Task: estimate the hybrid DFT (HSE06) result for the point defect V_Mn (q = 0) in manganese hexafluorotitanate (MnTiF6) (Fm-3m) (periodic cell with 32 atoms).
Answer: computed largest eigenvalue gap in the neighborhood of the Fermi level 2.285 eV, computed energy separation between the highest filled and lowest empty states 0.000 eV, total spin moment ms of the cell 13 μB and highest spin moment of any atom 4.105 μB

Q: What does MACE-MPA-0+D3(BJ) (machine-learned potential) give for Li2AlGaSeTe3 (P1)?
A: The Hill-averaged shear modulus GH is 13.94 GPa, the VRH-averaged elastic modulus E is 37.08 GPa, the maximum zone-centre vibrational frequency of the computational cell is 362.0 1/cm, the energy of mixing ΔE_mix (reference states: Li2Al2SeTe3 and Li2Ga2SeTe3, both in space group C2) is 0.156 meV atom⁻¹, the Voigt-Reuss-Hill Poisson ratio ν_VRH is 0.331 and the polycrystalline longitudinal elastic wave velocity vl is 3.546 km/s.

Task: estimate the DFT-PBEsol result for the (100) face of La-Ni-Sn compound La2Ni2Sn (P4/mbm) (film 11.2 angstroms in thickness).
Answer: near-Fermi-level density of states (DOS, window half-width ≈ 0.2 eV) 0.646 states/eV per atom

Q: What does DFT (LDA) give for the (110) surface of Ag4TeSe5 (I4/m) (18.5 Å film)?
A: The near-Fermi-level density of states (DOS, window half-width ≈ 0.2 eV) is 0.489 states/eV per atom.

Q: What does DFT (r2SCAN) give for ordered AlTe0.75S0.25 (Pm-3m) (remark: doubtful: the cell and its end members may not have kept one structure)?
A: The energy of mixing ΔE_mix (reference states: AlTe and AlS, both in space group Fm-3m) is 63.40 meV atom⁻¹.

Q: What does rev-vdW-DF2 give for the Bi2S2Se (010) surface (Immm) (film 13.8 angstroms in thickness) (remark: doubtful: it includes the strain energy of another functional's geometry)?
A: The surface energy σ is 0.33 J/m2.

Q: What does DFT (r2SCAN) give for the B4PAs2Sb (010) surface (Cm) (film 5.1 angstroms in thickness) (remark: doubtful)?
A: The electron work function is 5.61 eV.

Task: estimate the hybrid DFT (HSE06) result for Zr substituting for Hf (next to 12 Al, 1 Hf and 3 Ti) in Hf3TiAl8 (R3m) (1 in 12).
Answer: near-Fermi-level density of states (DOS, window half-width ≈ 0.4 eV) 0.255 states/eV per atom

Q: What does DFT-PBEsol give for the point defect Cu_Ag (q = 0) in W-Ag-Cu-Al compound W2Ag2CuAl3 (P4mm) (32-atom host supercell, chemical potentials taken from the elemental phases)?
A: The formation enthalpy is -0.34 eV.

Task: estimate the HISS result for the point defect H_i (q = 0) in Sc-Ru-Ga-Al compound Sc3RuGa2Al3 (P31m) (periodic cell with 27 atoms).
Answer: near-Fermi-level density of states (DOS, window half-width ≈ 0.4 eV) 0.317 states/eV per atom

Q: What does HSEsol give for the (100) surface of SrRhSn (P4/nmm) (9.0 Å film)?
A: The computed bandgap energy is 0.00 eV.

Q: What does DFT (r2SCAN) give for the Ba2Ca2SbBiS (100) surface (I4mm) (film 10.4 angstroms in thickness)?
A: The valence band maximum below the vacuum level is 2.96 eV.

Task: estimate the r2SCAN+D3(BJ) result for the (100) face of titanium niobium germanide Ti2NbGe2 (P4/mbm) (film 13.6 angstroms in thickness).
Answer: near-Fermi-level density of states (DOS, window half-width ≈ 0.2 eV) 0.695 states/eV per atom

Task: estimate the DFT (r2SCAN) result for the V-Mo-Fe compound V2MoFe (Pmma) (remark: doubtful).
Answer: near-Fermi-level density of states (DOS, window half-width ≈ 0.4 eV) 0.727 states/eV per atom, electron spin polarization in an energy window around EF 17.44 %, Hill-averaged shear modulus GH 84.22 GPa, VRH-averaged elastic modulus E 217.0 GPa, highest spin moment of any atom 2.360 μB and Voigt-Reuss-Hill Poisson ratio ν_VRH 0.288

Task: estimate the DFT (r2SCAN) result for the (010) face of Ca-Mg-Au-In compound CaMgAuIn (Cmc2_1) (film 10.4 angstroms in thickness).
Answer: electron work function 2.80 eV

Task: estimate the r2SCAN+rVV10 result for the (10-10) surface of RuRh3 (P63/mmc) (9.3 Å film).
Answer: electron work function 5.14 eV

Task: estimate the hybrid DFT (HSE06) result for the (100) face of Au-Ag-In compound AuAg2In (I4/mmm) (film 6.1 angstroms in thickness).
Answer: near-Fermi-level density of states (DOS, window half-width ≈ 0.2 eV) 0.272 states/eV per atom

Task: estimate the GAM result for the point defect H_i (q = 0) in Zr8C4O3 (C2/m) (30-atom host supercell, chemical potentials taken from the elemental phases) (remark: doubtful: it includes the strain energy of another functional's geometry).
Answer: formation enthalpy -0.14 eV

Q: What does HSE06+D3(BJ) give for the point defect Na_Nb (site 1 of 3) in 4Ha-niobium diselenide (substituted fraction x = 1/16) (remark: doubtful: the cells may differ in a second way, such as a distortion that only some of them made, so their differences needn't come from the stated change)?
A: The near-Fermi-level density of states (DOS, window half-width ≈ 0.4 eV) is 0.459 states/eV per atom.

Task: estimate the SevenNet-l3i5 (machine-learned potential) result for the (001) surface of LiUN2 (I41/amd) (5.5 Å film).
Answer: surface energy σ 0.61 J/m2

Task: estimate the DFT-PBEsol result for the Ti-Mo-Ga compound TiMo2Ga2 (P4/mbm).
Answer: computed bandgap energy 0.00 eV

Task: estimate the AM05 result for the (110) face of Mg-Y-Ru compound Mg3Y4Ru2 (P2/m) (film 10.2 angstroms in thickness).
Answer: electron work function 2.53 eV

Task: estimate the hybrid DFT (HSE06) result for Fe substituting for Ir in Mo2Ir3Rh3 (P-6m2) (1 in 9).
Answer: near-Fermi-level density of states (DOS, window half-width ≈ 0.4 eV) 0.521 states/eV per atom, electron spin polarization in an energy window around EF -3.85 %, total spin moment ms of the cell 0.693 μB and highest spin moment of any atom 3.196 μB

Q: What does mBEEF give for the niobium tungsten silicide Nb2WSi6 (C222)?
A: The formation energy is -0.37 eV atom⁻¹.

Q: What does DFT (r2SCAN) give for the point defect Hf_Am in RbAmCO5 (P6_3/mmc) (substituted fraction x = 1/6)?
A: The substitution energy E_sub is 0.56 eV.

Experiment gives Fe3Al (Fm-3m) an ordered moment of 2.14 μB (for Fe, Fe I site).
Task: estimate the HISS result for D03 triiron aluminide.
Answer: near-Fermi-level density of states (DOS, window half-width ≈ 0.4 eV) 0.457 states/eV per atom, electron spin polarization in an energy window around EF -57.64 % and highest spin moment of any atom 3.095 μB

Task: estimate the DFT (r2SCAN) result for Ga substituting for Ge in BaMg2Zn2Ge2 (R-3m) (1 in 8).
Answer: unit-cell parameter a 4.477 Å, cell length c 26.39 Å, average bond length at the dopant site (7 nearest neighbors) 2.800 Å and change in cell volume per atom 0.077 %

Q: What does PBEsol+DMFT give for Pd substituting for Si in tetragonal SiS2 (I-42d) (1 in 8)?
A: The largest long-lived d-shell local moment in the paramagnetic state is 0.206 μB and the highest instantaneous on-site magnetic moment of the d electrons is 0.918 μB.

Q: What does DFT (r2SCAN) give for C substituting for N (site 2 of 4) in TaNb7N4 (P3m1) (1 in 16)?
A: The substitution energy E_sub is 0.58 eV.

Task: estimate the hybrid DFT (HSE06) result for O substituting for C (next to 6 Ta) in Ta4VC5 (I4/mmm) (1 in 25) (remark: doubtful: the cells may differ in a second way, such as a distortion that only some of them made, so their differences needn't come from the stated change).
Answer: near-Fermi-level density of states (DOS, window half-width ≈ 0.4 eV) 0.299 states/eV per atom

Task: estimate the hybrid DFT (HSE06) result for Cs2SeS2 (Cmc21).
Answer: formation energy -0.90 eV atom⁻¹

Q: What does v2-sregTM give for Sn substituting for Te (site 1 of 3) in 1T'-TaTe2 (C2/m) (5.56% Sn)?
A: The near-Fermi-level density of states (DOS, window half-width ≈ 0.4 eV) is 0.468 states/eV per atom.